Relaxed structures from a DFT study of interstitial H near the interface of nitrided SiO2 on Si0.75Ge0.25(110) strained to Si

They can include metastable forms and reference structures, such as a clean host or a free molecule. Learned potentials proposed many of the starting structures, and made any amorphous part.

A periodic cell (Ge24H5N8O68Si131, net moment 1 μB), relaxed in r2SCAN:
236
Lattice="10.8886 0 0 0 11.5491 0 -0.7137 -0.4219 31.6983" pbc="T T T"
Si 1.355 7.774 0.515
Si 2.529 5.642 0.681
Si 7.771 1.774 0.869
Si 7.966 5.513 0.926
Si 6.693 7.491 0.902
Si 2.819 9.543 0.88
Si 6.555 11.344 0.925
Si 7.965 9.453 1.017
Si 1.245 11.348 0.987
Si 2.346 1.885 1.08
Si 6.52 3.697 1.147
Si 1.076 3.857 1.1
Ge 10.8 7.606 2.611
Si 9.322 1.78 2.719
Si 3.786 5.721 2.743
Si 9.322 5.695 2.828
Si 3.791 1.743 2.937
Si 10.6 3.756 2.95
Ge 5.313 7.535 2.863
Si 3.964 9.499 2.893
Si 9.349 9.51 2.894
Si 5.232 11.428 2.875
Si 10.722 11.414 2.887
Ge 5.106 3.741 2.999
Si 7.955 1.805 4.683
Si 2.502 5.673 4.723
Si 1.138 7.567 4.72
Si 6.629 3.749 4.834
Si 1.149 3.755 4.803
Si 7.989 5.68 4.784
Ge 2.524 9.493 4.801
Ge 7.976 9.501 4.844
Si 6.594 11.456 4.788
Ge 2.473 1.782 4.889
Si 6.609 7.551 4.855
Si 1.099 11.406 4.854
Ge 9.289 1.785 6.69
Si 3.891 5.655 6.663
Si 9.329 5.692 6.714
Si 10.689 7.596 6.69
Ge 3.915 1.81 6.836
Si 5.289 3.76 6.76
Ge 10.706 3.757 6.768
Si 5.24 7.579 6.759
Si 3.905 9.506 6.765
Si 9.321 9.492 6.81
Si 5.286 11.407 6.76
Si 10.665 11.393 6.769
Ge 2.53 5.66 8.645
Si 1.148 7.607 8.638
Si 7.951 1.796 8.685
Si 1.163 3.71 8.732
Si 6.604 3.714 8.69
Ge 7.962 5.669 8.67
Si 6.574 7.606 8.707
Si 2.546 9.486 8.688
Si 7.968 9.499 8.735
Ge 1.156 11.426 8.718
Si 6.619 11.417 8.703
Si 2.527 1.822 8.775
Si 9.312 1.793 10.62
Si -0.18 3.685 10.649
Ge 5.239 3.735 10.646
Si 3.889 5.691 10.606
Si -0.162 7.63 10.614
Si 5.241 7.593 10.644
Si 3.852 9.472 10.647
Si -0.216 -0.122 10.677
Ge 5.232 -0.131 10.674
Si 3.844 1.805 10.707
Ge 9.375 5.665 10.652
Si 9.327 9.508 10.663
Si 7.949 1.794 12.544
Ge 2.496 5.671 12.54
Si 1.175 -0.127 12.582
Si 1.155 3.689 12.58
Si 6.601 3.695 12.597
Ge 7.945 5.665 12.63
Si 1.131 7.631 12.581
Si 6.554 7.597 12.593
Si 2.535 9.514 12.595
Ge 7.967 9.51 12.646
Si 6.588 -0.094 12.658
Si 2.533 1.782 12.661
Ge 9.29 1.798 14.511
Si -0.229 3.736 14.467
Si 5.239 3.668 14.497
Ge 3.919 5.65 14.519
Si 9.36 5.67 14.55
Si -0.211 7.607 14.526
Si 5.26 7.638 14.542
Si 3.907 9.557 14.522
Ge -0.167 -0.152 14.555
Si 5.296 -0.119 14.646
Si 3.869 1.764 14.629
Si 9.319 9.495 14.63
Si 1.083 3.714 16.374
Si 6.554 3.692 16.408
Si 2.467 5.599 16.399
Ge 1.285 7.653 16.394
Si 6.674 7.673 16.427
Si 2.424 1.818 16.523
Ge 7.937 1.779 16.539
Ge 7.928 5.656 16.468
Si 2.599 9.617 16.461
Si 1.108 -0.127 16.571
Si 8.088 9.521 16.646
Si 6.592 -0.201 16.674
H 0.173 5.846 17.973
Si 3.916 5.649 18.187
Si 5.226 7.568 18.219
Si -0.2 3.691 18.323
Si 5.221 3.731 18.307
Si 9.431 5.648 18.327
Si 0.019 7.544 18.382
Si 3.751 1.794 18.453
Si 9.315 1.802 18.478
Si 3.816 9.395 18.464
Si -0.236 -0.093 18.554
Si 5.087 -0.095 18.558
Si 9.479 9.386 18.624
O 0.932 3.949 19.519
O 6.344 4.024 19.521
H 8.445 1.861 19.686
O 3.197 5.858 19.656
O 5.967 7.452 19.685
O 2.762 8.93 19.664
O 0.737 0.216 19.847
O 9.119 5.945 19.927
N 0.664 7.128 19.995
O 8.622 9.037 19.993
O 5.642 0.412 20.084
N 3.169 1.427 20.118
Si 1.873 8.096 20.759
Si 1.675 1.05 20.859
Si 10.32 6.362 20.978
Si 4.63 1.295 21.051
Si 1.056 3.909 21.144
Si 6.012 4.047 21.119
Si 3.452 5.692 21.25
O 4.973 2.849 21.337
Si 5.929 7.136 21.265
O 0.902 2.339 21.509
N 5.196 5.552 21.541
Si 8.548 8.462 21.516
O 1.13 9.257 21.623
O 2.522 4.423 21.654
O 7.441 7.305 21.74
N -0.201 4.894 21.822
O 7.354 3.579 21.917
N 2.837 7.176 21.915
O 9.849 7.585 21.942
O 2.037 0.128 22.124
O 5.162 8.305 22.096
O 8.287 9.762 22.416
O 4.691 0.657 22.528
O 8.251 0.914 22.546
Si 1.741 10.237 22.747
Si 7.821 2.439 23.004
Si 3.828 8.135 23
O 3.113 9.556 23.276
Si 10.03 4.511 23.384
Si 8.055 11.038 23.357
O 9.197 3.107 23.574
Si 5.526 0.774 23.912
O 6.491 2.125 23.945
O 9.006 5.665 23.867
O 0.699 10.435 23.931
O 6.551 11.062 23.973
O 0.499 4.475 24.28
O 4.249 7.567 24.46
O 9.08 10.874 24.586
O 6.77 6.854 24.728
O 4.425 0.692 25.107
Si -0.315 10.638 25.139
Si 8.181 6.175 25.17
Si 5.353 6.984 25.5
Si 0.945 5.2 25.647
O 0.809 6.836 25.601
O 4.848 5.525 25.92
O 9.066 7.324 25.881
O 0.066 0.423 25.975
O 2.412 4.654 26.063
H 7.901 5.056 26.077
O -0.186 9.323 26.083
Si -0.346 7.735 26.363
Si 4.146 -0.063 26.515
O 4.962 10.113 26.504
O -0.222 4.777 26.691
Si 3.85 4.692 26.845
O 5.57 7.744 26.927
O 2.616 11.085 26.924
O 4.654 3.293 27.054
Si -0.422 0.818 27.465
O 8.979 0.176 27.608
Si 5.63 9.191 27.64
O 4.75 0.813 27.723
O -0.43 2.399 27.709
O 7.151 9.7 27.85
O -0.244 7.451 27.954
Si -0.168 3.948 28.061
Si 4.855 2.297 28.319
O 3.603 5.33 28.319
Si 1.906 10.749 28.36
O 0.622 0.158 28.523
O 1.506 9.203 28.612
Si 8.216 10.672 28.569
O 1.289 4.178 28.698
O 9.629 4.555 29.087
O 4.821 9.233 29.073
O 6.21 2.291 29.203
Si 0.719 7.887 29.172
O 9.355 9.732 29.224
O 3.64 2.697 29.29
Si 2.342 5.228 29.344
O 1.794 6.73 29.466
O 2.975 11.066 29.552
O 7.454 -0.006 29.697
O 8.615 2.394 29.98
Si 7.275 1.53 30.192
Si 4.013 10.021 30.259
Si 9.148 3.841 30.454
H 2.707 0.977 30.735
N -0.089 8.033 30.7
Si 3.436 3.098 30.843
Si 9.685 9.347 30.755
N 2.66 4.649 30.928
O 8.094 4.801 31.217
O 4.99 10.903 31.194
O 3.138 9.076 31.254
N 2.622 1.734 31.408
O -0.493 3.503 31.398
H 5.079 7.108 31.412
O 8.295 8.936 31.445
O 4.887 3.338 31.494
O -0.561 10.666 31.458

A periodic cell (Ge24H5N8O68Si131, net moment 1 μB), relaxed in r2SCAN:
236
Lattice="10.8886 0 0 0 11.5491 0 -0.7137 -0.4219 31.6983" pbc="T T T"
Si 1.342 7.775 0.518
Si 2.519 5.644 0.679
Si 7.761 1.775 0.863
Si 7.962 5.515 0.926
Si 6.689 7.493 0.896
Si 2.81 9.542 0.878
Si 6.544 11.345 0.923
Si 7.959 9.457 1.013
Si 1.24 11.35 0.982
Si 2.344 1.886 1.078
Si 6.513 3.701 1.14
Si 1.07 3.855 1.097
Ge 10.793 7.609 2.611
Si 9.317 1.782 2.713
Si 3.782 5.724 2.736
Si 9.318 5.697 2.827
Si 3.788 1.745 2.933
Si 10.595 3.757 2.946
Ge 5.309 7.538 2.855
Si 3.959 9.5 2.886
Si 9.346 9.515 2.886
Si 5.226 11.43 2.87
Si 10.718 11.418 2.88
Ge 5.101 3.744 2.993
Si 7.953 1.809 4.678
Si 2.5 5.677 4.719
Si 1.135 7.569 4.72
Si 1.147 3.758 4.8
Si 6.627 3.755 4.828
Si 7.988 5.684 4.783
Si 6.606 7.555 4.847
Ge 2.523 9.494 4.795
Ge 7.974 9.503 4.837
Si 1.099 11.409 4.845
Si 6.592 11.46 4.781
Ge 2.471 1.786 4.886
Ge 9.29 1.789 6.683
Si 3.893 5.66 6.654
Si 9.33 5.698 6.712
Si 10.69 7.6 6.688
Ge 3.92 1.816 6.829
Si 5.29 3.766 6.754
Ge 10.705 3.762 6.767
Si 5.24 7.583 6.751
Si 3.906 9.51 6.76
Si 9.322 9.496 6.803
Si 5.288 11.411 6.755
Si 10.666 11.396 6.761
Ge 2.532 5.668 8.637
Si 1.151 7.618 8.639
Si 7.954 1.797 8.679
Si 1.167 3.717 8.729
Si 6.609 3.719 8.682
Ge 7.964 5.677 8.671
Si 6.577 7.618 8.698
Si 2.554 9.494 8.683
Si 7.976 9.506 8.725
Ge 1.161 11.432 8.707
Si 6.62 11.419 8.696
Si 2.533 1.827 8.767
Si 9.32 1.794 10.616
Si -0.177 3.688 10.646
Ge 5.241 3.736 10.636
Si 3.903 5.7 10.592
Si -0.156 7.639 10.617
Si 5.25 7.601 10.636
Si 3.861 9.479 10.636
Si 9.335 9.517 10.646
Si -0.208 -0.118 10.664
Ge 5.243 -0.128 10.669
Si 3.85 1.805 10.699
Ge 9.386 5.673 10.653
Si 7.962 1.797 12.54
Ge 2.502 5.678 12.515
Si 1.183 -0.129 12.572
Si 1.164 3.693 12.575
Si 6.612 3.694 12.58
Ge 7.951 5.668 12.627
Si 1.137 7.639 12.586
Si 6.566 7.606 12.58
Si 2.551 9.514 12.592
Ge 7.978 9.517 12.635
Si 6.594 -0.085 12.66
Si 2.538 1.782 12.653
Ge -0.163 -0.159 14.541
Ge 9.314 1.806 14.502
Si 5.254 3.66 14.478
Si -0.217 3.752 14.464
Ge 3.961 5.659 14.462
Si -0.211 7.603 14.526
Si 5.272 7.655 14.524
Si 3.912 9.566 14.533
Si 3.887 1.76 14.612
Si 9.356 5.675 14.555
Si 9.312 9.493 14.633
Si 5.319 -0.116 14.659
Si 1.142 3.727 16.349
Si 2.514 5.612 16.339
Si 6.58 3.672 16.385
Ge 1.282 7.633 16.41
Si 6.66 7.653 16.429
Si 2.44 1.806 16.505
Ge 7.979 1.772 16.548
Ge 7.924 5.64 16.492
Si 2.595 9.607 16.465
Si 1.105 -0.132 16.555
Si 8.072 9.508 16.646
Si 6.595 -0.207 16.695
Si 4.013 5.626 18.078
Si 5.222 7.603 18.232
Si 5.259 3.683 18.284
Si -0.125 3.807 18.29
Si 9.438 5.715 18.312
Si 3.753 1.774 18.437
Si -0.011 7.521 18.372
Si -0.239 -0.082 18.525
Si 9.393 1.891 18.477
Si 3.791 9.41 18.465
Si 5.104 -0.104 18.561
Si 9.467 9.389 18.607
O 6.356 4 19.517
O 1.034 4.104 19.539
H 2.204 5.142 19.455
O 3.081 5.638 19.613
H 8.543 1.976 19.699
O 5.964 7.481 19.696
O 2.746 8.897 19.671
O 0.753 0.158 19.825
O 9.052 5.933 19.933
N 0.66 7.075 19.997
O 8.624 9.038 19.996
O 5.63 0.416 20.102
N 3.157 1.433 20.111
Si 1.665 1.024 20.823
Si 1.831 8.093 20.753
Si 10.267 6.338 20.963
Si 4.611 1.297 21.052
Si 6.007 4.031 21.102
Si 1.011 3.901 21.184
O 4.942 2.861 21.335
Si 3.438 5.661 21.319
Si 5.919 7.157 21.267
O 0.847 2.321 21.422
N 5.168 5.556 21.49
Si 8.541 8.464 21.514
O 1.092 9.245 21.623
O 2.481 4.418 21.715
N -0.258 4.867 21.822
O 7.423 7.313 21.757
O 7.327 3.581 21.936
N 2.835 7.165 21.884
O 9.835 7.569 21.935
O 2.005 0.129 22.114
O 5.144 8.312 22.104
O 8.284 9.758 22.422
O 4.654 0.672 22.534
O 8.226 0.913 22.55
Si 1.701 10.239 22.74
Si 7.792 2.43 23.018
Si 3.809 8.14 22.999
O 3.072 9.547 23.263
Si 9.986 4.506 23.401
Si 8.031 11.034 23.359
O 9.165 3.098 23.595
Si 5.495 0.767 23.915
O 8.964 5.662 23.872
O 0.657 10.441 23.916
O 6.463 2.117 23.954
O 6.52 11.053 23.956
O 0.471 4.482 24.272
O 4.216 7.558 24.453
O 9.048 10.879 24.596
O 6.739 6.861 24.723
O 4.396 0.682 25.107
Si -0.344 10.641 25.14
Si 8.149 6.185 25.177
Si 5.324 6.983 25.502
Si 0.921 5.2 25.648
O 0.784 6.835 25.594
O 4.822 5.519 25.905
O 9.043 7.334 25.871
O 0.051 0.426 25.968
O 2.392 4.652 26.046
H 7.867 5.073 26.091
O -0.202 9.322 26.073
Si -0.368 7.737 26.362
Si 4.127 -0.07 26.52
O 4.952 10.112 26.501
O -0.246 4.772 26.686
Si 3.828 4.685 26.838
O 5.543 7.742 26.924
O 2.598 11.073 26.921
O 4.634 3.288 27.042
Si -0.438 0.816 27.462
O 8.966 0.168 27.596
Si 5.617 9.19 27.641
O 4.73 0.813 27.72
O -0.449 2.398 27.699
O 7.141 9.69 27.844
O -0.268 7.45 27.949
Si -0.183 3.944 28.06
Si 4.841 2.298 28.315
O 3.585 5.331 28.306
Si 1.889 10.743 28.361
O 0.609 0.159 28.516
O 1.483 9.198 28.601
Si 8.203 10.668 28.565
O 1.28 4.173 28.68
O 9.621 4.554 29.087
O 4.807 9.232 29.069
O 6.2 2.292 29.189
Si 0.698 7.884 29.17
O 9.347 9.734 29.217
O 3.629 2.703 29.284
Si 2.327 5.224 29.338
O 1.773 6.724 29.447
O 2.962 11.06 29.546
O 7.437 -0.004 29.682
O 8.603 2.395 29.968
Si 7.262 1.532 30.187
Si 4 10.018 30.26
Si 9.14 3.837 30.456
H 2.705 0.98 30.732
N -0.104 8.032 30.697
Si 3.43 3.103 30.841
Si 9.676 9.35 30.752
N 2.647 4.651 30.919
O 8.091 4.8 31.215
O 3.123 9.068 31.245
O 4.978 10.9 31.189
N 2.618 1.737 31.403
O -0.498 3.49 31.391
H 5.082 7.108 31.401
O 8.28 8.948 31.432
O -0.562 10.669 31.447
O 4.882 3.348 31.483

A periodic cell (Ge24H5N8O68Si131, charge -1), relaxed in r2SCAN:
236
Lattice="10.8886 0 0 0 11.5491 0 -0.7137 -0.4219 31.6983" pbc="T T T"
Si 1.346 7.781 0.503
Si 2.522 5.649 0.672
Si 7.763 1.786 0.863
Si 7.956 5.524 0.918
Si 6.684 7.503 0.894
Si 2.808 9.552 0.873
Si 6.545 11.356 0.916
Si 7.958 9.465 1.004
Si 1.234 11.357 0.979
Si 2.336 1.893 1.074
Si 6.51 3.707 1.136
Si 1.066 3.865 1.093
Ge 10.791 7.618 2.595
Si 9.313 1.794 2.712
Si 3.776 5.734 2.732
Si 9.311 5.709 2.819
Si 3.78 1.756 2.929
Si 10.592 3.77 2.942
Ge 5.303 7.549 2.854
Si 3.953 9.512 2.884
Si 9.339 9.524 2.881
Si 5.223 11.441 2.865
Si 10.713 11.427 2.878
Ge 5.096 3.754 2.988
Si 7.947 1.821 4.675
Si 2.494 5.689 4.712
Si 1.128 7.582 4.702
Si 1.139 3.772 4.796
Si 6.619 3.765 4.824
Si 7.979 5.696 4.777
Si 6.598 7.568 4.847
Ge 2.515 9.508 4.793
Ge 7.965 9.517 4.832
Si 1.089 11.422 4.845
Si 6.583 11.473 4.778
Ge 2.464 1.798 4.882
Ge 9.279 1.805 6.684
Si 3.881 5.673 6.652
Si 9.316 5.711 6.708
Si 10.678 7.614 6.665
Ge 3.905 1.83 6.83
Si 5.281 3.779 6.751
Ge 10.695 3.777 6.761
Si 5.232 7.597 6.753
Si 3.896 9.524 6.757
Si 9.309 9.51 6.798
Si 5.277 11.427 6.751
Si 10.656 11.411 6.761
Ge 2.523 5.682 8.635
Si 1.138 7.627 8.605
Ge 1.147 -0.103 8.709
Si 6.608 -0.109 8.696
Si 7.942 1.817 8.679
Si 1.152 3.735 8.725
Si 6.593 3.736 8.684
Ge 7.955 5.689 8.671
Si 6.564 7.626 8.705
Si 2.538 9.505 8.679
Si 7.958 9.52 8.724
Si 2.514 1.846 8.767
Si 9.307 1.816 10.613
Si -0.185 3.708 10.648
Ge 5.228 3.76 10.639
Si 3.872 5.712 10.605
Si 5.229 7.612 10.642
Si -0.169 7.65 10.573
Si 3.843 9.495 10.64
Si 9.318 9.529 10.65
Si -0.223 -0.102 10.67
Ge 5.215 -0.102 10.663
Si 3.828 1.833 10.699
Ge 9.366 5.687 10.658
Si 7.943 1.822 12.534
Si 1.127 7.648 12.524
Si 1.171 -0.107 12.576
Si 6.576 -0.061 12.641
Si 1.151 3.717 12.578
Si 6.59 3.718 12.59
Ge 2.502 5.693 12.551
Ge 7.933 5.688 12.638
Si 6.538 7.619 12.596
Si 2.53 9.532 12.591
Ge 7.94 9.541 12.622
Si 2.528 1.804 12.66
Si -0.255 7.654 14.413
Ge -0.177 -0.131 14.544
Ge 9.284 1.824 14.505
Si 5.223 3.707 14.484
Si -0.236 3.769 14.466
Si 5.245 7.632 14.544
Si 3.919 9.571 14.515
Si 5.305 -0.106 14.643
Si 3.88 1.785 14.623
Ge 3.862 5.664 14.583
Si 9.341 5.699 14.566
Si 9.285 9.528 14.599
Ge 1.227 7.759 16.236
Si 6.548 3.7 16.392
Si 1.078 3.766 16.371
Si 6.674 7.682 16.425
Si 2.591 9.661 16.435
Ge 7.931 1.782 16.538
Si 2.419 1.87 16.504
Si 2.366 5.704 16.507
Ge 7.917 5.657 16.516
Si 1.114 -0.08 16.554
Si 8.14 9.493 16.668
Si 6.616 11.323 16.672
H 1.328 5.988 18.051
Si 3.919 5.665 18.189
Si 5.225 7.579 18.222
Si -0.193 3.708 18.326
Si 5.217 3.741 18.292
Si 9.432 5.649 18.343
Si 0.222 7.221 18.323
Si 3.754 1.803 18.43
Si -0.23 -0.151 18.533
Si 5.073 -0.104 18.537
Si 9.346 1.786 18.455
Si 3.778 9.381 18.461
Si 9.638 9.208 18.608
O 0.944 3.913 19.532
O 6.33 4.027 19.521
H 8.464 1.841 19.657
O 3.246 5.851 19.684
O 5.947 7.483 19.703
O 2.739 8.893 19.671
O 0.739 0.215 19.828
O 9.067 5.945 19.954
O 8.719 8.982 19.984
O 5.635 0.412 20.063
N 3.171 1.437 20.099
N 0.669 7.072 20.074
Si 1.679 1.044 20.837
Si 1.859 8.064 20.787
Si 4.629 1.297 21.03
Si 10.291 6.332 20.993
Si 6.013 4.049 21.118
Si 1.055 3.895 21.152
O 4.977 2.845 21.345
Si 3.46 5.686 21.275
Si 5.929 7.142 21.276
O 0.918 2.321 21.527
Si 8.577 8.438 21.505
N 5.209 5.551 21.568
O 1.127 9.238 21.649
O 2.513 4.428 21.677
O 7.439 7.314 21.746
N -0.229 4.85 21.827
O 7.356 3.569 21.917
N 2.851 7.17 21.948
O 9.841 7.541 21.996
O 2.062 0.111 22.091
O 5.174 8.307 22.129
O 8.304 9.755 22.388
O 4.693 0.644 22.506
O 8.241 0.901 22.527
Si 1.752 10.237 22.74
Si 7.813 2.422 22.994
Si 3.833 8.137 23.016
O 3.115 9.559 23.297
Si 8.054 11.02 23.33
Si 10.016 4.476 23.384
O 9.185 3.073 23.593
Si 5.524 0.753 23.886
O 6.487 2.103 23.94
O 8.991 5.623 23.888
O 0.713 10.476 23.923
O 6.551 11.041 23.953
O 0.486 4.45 24.288
O 4.245 7.579 24.489
O 9.076 10.868 24.57
O 6.768 6.851 24.737
O 4.424 0.673 25.088
Si -0.317 10.647 25.117
Si 8.178 6.171 25.175
Si 5.353 6.984 25.508
Si 0.937 5.198 25.636
O 0.809 6.834 25.586
O 4.849 5.522 25.925
O 9.068 7.333 25.861
O 0.05 0.431 25.967
O 2.405 4.656 26.059
H 7.896 5.08 26.117
O -0.177 9.329 26.061
Si -0.344 7.742 26.339
Si 4.14 -0.071 26.496
O 4.947 10.099 26.502
O -0.226 4.79 26.694
Si 3.843 4.69 26.837
O 5.576 7.735 26.943
O 2.607 11.088 26.911
O 4.64 3.287 27.044
Si -0.433 0.824 27.455
O 8.966 0.187 27.605
Si 5.623 9.188 27.64
O 4.742 0.807 27.706
O -0.44 2.405 27.705
O 7.14 9.71 27.849
O -0.246 7.462 27.934
Si -0.175 3.954 28.056
Si 4.844 2.289 28.306
O 3.597 5.325 28.315
Si 1.899 10.755 28.346
O 0.613 0.162 28.511
O 1.504 9.208 28.603
Si 8.207 10.679 28.563
O 1.281 4.176 28.697
O 9.622 4.562 29.082
O 4.814 9.236 29.074
O 6.199 2.285 29.189
Si 0.712 7.892 29.156
O 9.35 9.738 29.211
O 3.632 2.689 29.281
Si 2.335 5.229 29.336
O 1.785 6.732 29.451
O 2.967 11.074 29.538
O 7.452 -0.003 29.699
O 8.601 2.405 29.97
Si 7.264 1.535 30.187
Si 4.003 10.031 30.252
Si 9.137 3.849 30.448
H 2.693 0.984 30.726
N -0.096 8.038 30.685
Si 9.679 9.352 30.742
Si 3.43 3.101 30.832
N 2.656 4.654 30.919
O 8.085 4.812 31.208
O 3.127 9.087 31.246
O 4.978 10.916 31.184
N 2.611 1.74 31.4
O -0.504 3.506 31.39
H 5.074 7.118 31.401
O 8.286 8.944 31.429
O -0.567 10.672 31.446
O 4.882 3.341 31.477

A periodic cell (Ge24H5N8O68Si131, charge -1), relaxed in r2SCAN:
236
Lattice="10.8886 0 0 0 11.5491 0 -0.7137 -0.4219 31.6983" pbc="T T T"
Si 1.349 7.774 0.517
Si 2.527 5.643 0.683
Si 7.768 1.784 0.874
Si 7.952 5.522 0.92
Si 6.679 7.5 0.897
Si 2.809 9.548 0.886
Si 6.551 11.355 0.929
Si 7.959 9.459 1.002
Si 1.233 11.352 0.988
Si 2.332 1.889 1.075
Si 6.51 3.703 1.142
Si 1.065 3.864 1.097
Ge 10.79 7.613 2.597
Si 9.315 1.79 2.721
Si 3.777 5.729 2.741
Si 9.307 5.706 2.821
Si 3.777 1.753 2.93
Si 10.59 3.769 2.945
Ge 5.301 7.546 2.858
Si 3.953 9.509 2.895
Si 9.339 9.519 2.877
Si 5.221 11.439 2.872
Si 10.711 11.423 2.885
Ge 5.095 3.749 2.992
Si 7.945 1.817 4.681
Si 2.489 5.686 4.718
Si 1.122 7.579 4.705
Si 1.135 3.769 4.8
Si 6.617 3.76 4.828
Si 7.976 5.692 4.779
Si 6.595 7.564 4.85
Ge 2.511 9.504 4.8
Ge 7.964 9.512 4.825
Si 6.582 11.469 4.782
Ge 2.458 1.795 4.881
Si 1.086 11.417 4.851
Ge 9.277 1.799 6.689
Si 3.876 5.668 6.659
Si 9.312 5.707 6.71
Si 10.674 7.61 6.663
Ge 3.899 1.825 6.828
Si 5.275 3.773 6.752
Ge 10.691 3.773 6.764
Si 5.225 7.593 6.754
Si 3.89 9.52 6.764
Si 9.305 9.504 6.789
Si 5.271 11.422 6.752
Si 10.652 11.405 6.765
Ge 2.516 5.681 8.641
Si 1.128 7.623 8.607
Ge 1.141 -0.109 8.715
Si 7.934 1.808 8.68
Si 1.148 3.73 8.727
Si 6.588 3.728 8.682
Ge 7.943 5.686 8.669
Si 6.554 7.621 8.704
Si 2.531 9.498 8.688
Si 7.951 9.512 8.71
Si 6.601 11.431 8.694
Si 2.509 1.84 8.765
Si 9.299 1.808 10.614
Si -0.206 3.71 10.639
Ge 5.223 3.75 10.637
Si 3.874 5.708 10.607
Si -0.178 7.648 10.562
Si 5.229 7.61 10.649
Si 9.303 9.517 10.63
Si -0.239 -0.116 10.668
Ge 5.212 -0.116 10.664
Si 3.823 1.823 10.696
Ge 9.351 5.69 10.652
Si 3.833 9.485 10.653
Si 7.938 1.811 12.539
Ge 2.467 5.696 12.528
Si 1.079 7.642 12.531
Si 1.148 -0.129 12.576
Si 6.575 -0.079 12.639
Si 2.482 1.795 12.629
Si 1.127 3.713 12.567
Si 6.594 3.712 12.582
Ge 7.936 5.687 12.646
Si 6.551 7.629 12.594
Si 2.508 9.509 12.595
Ge 7.975 9.54 12.631
Ge -0.199 -0.157 14.545
Ge 9.279 1.811 14.513
Si 5.202 3.662 14.46
Si -0.253 3.768 14.463
Ge 3.924 5.669 14.492
Si -0.22 7.613 14.526
Si 3.888 9.571 14.528
Si 5.252 -0.084 14.602
Si 3.822 1.774 14.578
Si 9.324 5.693 14.596
Si 5.256 7.66 14.551
Si 9.291 9.483 14.649
Si 1.114 3.735 16.344
Ge 1.351 7.625 16.319
Si 6.488 3.657 16.378
Si 2.526 5.591 16.404
Si 6.678 7.651 16.432
Si 2.414 1.817 16.502
Ge 7.907 1.776 16.533
Ge 7.864 5.588 16.515
Si 2.591 9.618 16.489
Si 6.529 -0.192 16.621
Si 1.086 -0.122 16.56
Si 8.038 9.535 16.643
Si 10.187 7.737 17.375
Si 3.96 5.638 18.214
Si 5.241 7.572 18.235
Si 5.212 3.692 18.309
Si -0.143 3.827 18.287
Si 9.448 5.759 18.271
Si 3.737 1.778 18.445
Si 9.345 1.922 18.44
Si 5.074 -0.098 18.539
Si -0.252 -0.028 18.538
Si 3.812 9.382 18.495
Si 9.387 9.488 18.615
H 1.163 6.469 19.392
O 0.963 4.031 19.529
O 6.343 3.963 19.526
H 8.492 1.988 19.661
O 3.252 5.846 19.697
O 5.961 7.472 19.719
O 2.811 8.899 19.738
O 0.739 0.214 19.838
O 9.153 5.995 19.892
O 8.668 9.069 20.041
O 5.649 0.424 20.062
N 3.171 1.42 20.124
N 0.821 6.962 20.204
Si 1.677 1.043 20.85
Si 1.949 8.065 20.852
Si 4.637 1.283 21.043
Si 10.328 6.319 20.989
Si 6.029 4.013 21.122
Si 1.055 3.921 21.156
Si 3.495 5.685 21.299
Si 5.977 7.117 21.29
O 4.971 2.833 21.374
O 0.911 2.342 21.482
Si 8.593 8.432 21.528
N 5.243 5.527 21.564
O 2.509 4.452 21.699
O 7.505 7.249 21.726
O 1.163 9.21 21.692
N -0.262 4.825 21.832
O 7.371 3.529 21.918
O 9.905 7.568 21.942
N 2.962 7.184 21.993
O 2.023 0.122 22.123
O 5.287 8.296 22.181
O 4.712 0.613 22.512
O 8.306 9.697 22.475
O 8.254 0.868 22.55
Si 1.789 10.231 22.77
Si 7.823 2.392 23.009
Si 3.927 8.164 23.047
O 3.193 9.591 23.271
Si 10.011 4.46 23.396
Si 8.072 10.997 23.373
O 9.183 3.056 23.619
Si 5.532 0.729 23.901
O 6.491 2.082 23.948
O 8.997 5.62 23.897
O 0.773 10.426 23.98
O 6.568 11.025 23.994
O 0.491 4.445 24.287
O 4.292 7.637 24.539
O 9.118 10.87 24.592
O 6.787 6.842 24.764
O 4.425 0.649 25.095
Si 8.195 6.157 25.197
Si -0.281 10.633 25.151
Si 5.38 6.991 25.546
Si 0.945 5.187 25.64
O 0.823 6.824 25.595
O 4.843 5.533 25.933
O 9.086 7.318 25.881
O 0.082 0.424 25.99
O 2.411 4.64 26.064
H 7.916 5.06 26.133
O -0.168 9.318 26.101
Si -0.326 7.727 26.363
Si 4.146 -0.086 26.51
O 4.951 10.083 26.527
O -0.222 4.779 26.692
Si 3.848 4.688 26.847
O 2.613 11.076 26.924
O 5.612 7.725 26.985
O 4.655 3.29 27.052
Si -0.414 0.824 27.474
O 8.985 0.19 27.616
O 4.748 0.806 27.708
O -0.421 2.405 27.719
Si 5.641 9.185 27.668
O 7.155 9.719 27.858
O -0.222 7.436 27.953
Si -0.171 3.957 28.064
Si 4.851 2.287 28.313
O 3.602 5.325 28.322
Si 1.908 10.75 28.363
O 0.629 0.163 28.534
O 1.507 9.206 28.619
Si 8.226 10.682 28.575
O 1.282 4.194 28.707
O 9.617 4.563 29.082
O 4.834 9.232 29.101
O 6.205 2.277 29.198
Si 0.726 7.886 29.177
O 9.367 9.734 29.215
O 3.634 2.687 29.283
Si 2.345 5.233 29.352
O 1.811 6.74 29.478
O 2.982 11.068 29.547
O 7.469 -0.004 29.711
O 8.605 2.406 29.978
Si 7.271 1.533 30.199
Si 4.014 10.029 30.271
Si 9.137 3.853 30.452
H 2.69 0.977 30.728
N -0.093 8.031 30.697
Si 9.681 9.343 30.749
Si 3.43 3.093 30.837
N 2.664 4.649 30.93
O 8.08 4.813 31.208
O 4.984 10.923 31.198
O 3.133 9.087 31.262
N 2.601 1.736 31.396
O -0.501 3.519 31.392
H 5.07 7.114 31.403
O 8.279 8.937 31.419
O 4.885 3.321 31.481
O -0.571 10.662 31.457
